Calculated properties

At the DFT-HSE06 level, a neutral N interstitial in Ca5Y3S8 [R-3m] (32-atom cell) shows a density of states within about 0.4 eV of the Fermi energy of 0.164 states/eV per atom.

At the DFT-HSE06 level, Y5Ag2In [I4/mcm] shows a density of states within about 0.4 eV of the Fermi energy of 0.933 states/eV per atom.

At the DFT-HSE06 level, Nb4NiP [P4/mcc] shows a density of states within about 0.4 eV of the Fermi energy of 0.604 states/eV per atom.

At the DFT-PBEsol level, rhombohedral Fe3S8 [R-3] shows a density of states within about 0.4 eV of the Fermi energy of 0.469 states/eV per atom, a spin polarization near E_F of -14.61 % and a largest local magnetic moment (spin contribution) of 0.417 μB.

At the DFT-r2SCAN level, a neutral gold-site vacancy (V_Au) (13-fold site) in triclinic Al2Au8Mg [P-1] (33 atoms per supercell) shows a density of states within about 0.4 eV of the Fermi energy of 0.249 states/eV per atom.

At the DFT-HSE06 level, substitutional cadmium on the palladium site (Cd_Pd) in hexagonal Au3Pd3Mg [P6_3/m] (1 of 12 replaced) shows a density of states within about 0.4 eV of the Fermi energy of 0.260 states/eV per atom.

At the rev-vdW-DF2 level, TaWS2Se2 [P3m1] shows a density of states within about 0.4 eV of the Fermi energy of 0.372 states/eV per atom.

According to GFN1-xTB (tight binding), rhombohedral Mo3Se3I [R-3] has a density of states within about 0.4 eV of the Fermi energy of 1.071 states/eV per atom.

At the DFT-r2SCAN level, a neutral cobalt-site vacancy (V_Co) in tetragonal Ga5Co [I4/mcm] (24 atoms per supercell) shows a density of states within about 0.4 eV of the Fermi energy of 0.329 states/eV per atom.

According to GAM, cubic PdV2 [Fd-3m] has a density of states within about 0.4 eV of the Fermi energy of 1.073 states/eV per atom.

At the DFT-PBEsol level, a neutral S vacancy (5-fold site) in Sc6ZrS8 [Fm-3m] (30-atom cell) shows a density of states within about 0.4 eV of the Fermi energy of 0.471 states/eV per atom.

According to DFT-r2SCAN, neutral interstitial scandium (Sc_i) in orthorhombic Sc3Se [Pnma] (32 atoms per supercell) has a density of states within about 0.4 eV of the Fermi energy of 0.910 states/eV per atom.

At the DFT-r2SCAN level, substitutional silicon on the gold site (Si_Au) in hexagonal Au2Nb [P6/mmm] (1 of 18 replaced) shows a density of states within about 0.4 eV of the Fermi energy of 0.526 states/eV per atom.

According to sX-LDA, substitutional platinum on the gold site (Pt_Au) in L10 CuAu [P4/mmm] (1 of 16 replaced) has a density of states within about 0.4 eV of the Fermi energy of 0.182 states/eV per atom.

According to TM, trigonal WMo2V8Hf [P3m1] has a density of states within about 0.4 eV of the Fermi energy of 0.769 states/eV per atom.

At the DFT (LDA) level, substitutional iridium on the rhodium site (Ir_Rh) in orthorhombic Rh4YCaGe4 [Cmmm] (1 of 12 replaced) shows a density of states within about 0.4 eV of the Fermi energy of 0.447 states/eV per atom.